amorphous indium zinc oxide with an atomic In:Zn ratio of 2:1, In atom (bonded to 5 O; 2.12 Å from the defect) at an O vacancy holding one H (charge +1; as H on metal; the missing O was bonded to 2 In and 2 Zn; nearest metals Zn at 1.8 Å, Zn at 2.0 Å, In at 2.1 Å, In at 3.0 Å and In at 3.7 Å)
functional: DFT-r2SCAN
remark: such values missed their lab check, which had only other elements; a learned potential made the glass; includes a lasting rearrangement of the glass
¹¹⁵In NQCC (C_Q): -204 MHz
EFG asymmetry parameter η: 0.81

amorphous In-Ga-Zn oxide (In:Ga:Zn = 10:1:1), In atom (bonded to 5 O at 2.01 to 2.31 Å), defect-free, quenched sample 5
functional: r2SCAN with semicore states
remark: such values missed their lab check, which had only other elements; a learned potential made the glass
¹¹⁵In NQCC (C_Q): -342 MHz

amorphous In-Ga oxide (In:Ga = 1:1), In atom (with a share of the trapped electrons; neighbours O at 2.07, 2.18, 2.28 and 2.38 Å; nearest metal Ga at 2.72 Å; 1.48 Å from the defect) at an O vacancy holding one H (charge -1; as H on metal; the missing O was bonded to 1 In and 3 Ga; nearest metals In at 1.5 Å, Ga at 1.7 Å, Ga at 2.1 Å, Ga at 2.7 Å and Ga at 3.0 Å)
functional: LAK on r2SCAN geometries
remark: such values missed their lab check, which had only other elements; a learned potential made the glass; metals trap two of the electrons, and in HSE06 such forms are almost never as stable as charge +1; includes a lasting rearrangement of the glass
¹¹⁵In NQCC (C_Q): -417 MHz
EFG asymmetry parameter η: 0.67

amorphous indium gallium oxide with an atomic In:Ga ratio of 3:1, In atom (bonded to 6 O; 3.94 Å from the defect) at two interstitial H from a split H2 (charge 0; as one H on metal and a hydroxyl; the metals nearest to either H are In at 1.9 Å, In at 2.4 Å, Ga at 2.4 Å, In at 2.5 Å and In at 2.9 Å)
functional: HSE06 on r2SCAN geometries
remark: such values missed their lab check, which had only other elements; a learned potential made the glass
¹¹⁵In NQCC (C_Q): 215 MHz